Simulation summary

crystal	system	method	remark	segregation energy from its most stable site in bulk Ru (negative if bound) (most stable site) [eV]
B at the (10-11)[1-210] symmetric tilt grain boundary in hcp Ru	1.52 solute atoms per nm²	RPBE	the same calculation in r2SCAN missed its lab check	-0.46